First-principles data

Task: estimate the harmonic transition-state theory on r2SCAN+rVV10//rev-vdW-DF2 result for the surface reaction OH(ads) → H(ads) + O(ads) on Ru(0001) (remark: the same calculation in rev-vdW-DF2 missed its lab check on barriers).
Answer: log10(kf/s⁻¹) at 200 °C 4.0, log10(kf/s⁻¹) at 300 °C 5.6, log10(kf/s⁻¹) at 400 °C 6.7 and log10 of the reverse rate coefficient in s⁻¹ per surface site at 300 °C, for unit coverages of the reacting species -1.8

Task: estimate the harmonic transition-state theory on r2SCAN+rVV10//rev-vdW-DF2 result for the reaction MoCl5* + AlH3* → AlH3Cl* + MoCl4* on Mo(110) (remark: the same calculation in rev-vdW-DF2 missed its lab check on barriers; only an estimate, as no saddle converged).
Answer: log10 of the forward rate constant in s⁻¹ at 200 °C, per site at unit coverages 6.0, log10 of the forward rate constant in s⁻¹ at 300 °C, per site at unit coverages 7.2 and log10 of the forward rate constant in s⁻¹ at 400 °C, per site at unit coverages 8.0

Task: estimate the harmonic transition-state theory on r2SCAN+rVV10//rev-vdW-DF2 result for OH* → H* + O* on O-precovered Rh(111) (7.9 O atoms/nm²) (cell cross-section 1.01 nm^2) (remark: the same calculation in rev-vdW-DF2 missed its lab check on clean surfaces' barriers; the layer rearranges into a higher form than its reference, and a lower one may exist; the search may have missed a lower arrangement of the layer; the slab's lower magnetic state isn't used).
Answer: log10(kf/s⁻¹) at 200 °C -1.2, log10(kf/s⁻¹) at 300 °C 1.3, log10(kf/s⁻¹) at 400 °C 3.1 and log10 of the reverse rate coefficient in s⁻¹ per surface site at 300 °C, for unit coverages of the reacting species 3.4

Q: What does harmonic transition-state theory on rev-vdW-DF2 give for the reaction cyclo[C(CHCH3)CHCHCHCH]* → cyclo[C(CHCH2)CHCHCHCH]* + H* on Ir(211) (remark: this method missed its lab check on barriers)?
A: The log10(kf/s⁻¹) at 200 °C is 9.4, the log10(kf/s⁻¹) at 300 °C is 9.9, the log10(kf/s⁻¹) at 400 °C is 10.3, the log10 of the reverse rate coefficient in s⁻¹ per surface site at 300 °C, for unit coverages of the reacting species is 4.3 and the common logarithm of the reaction probability per molecule striking the surface from the gas at 300 °C is 0.0.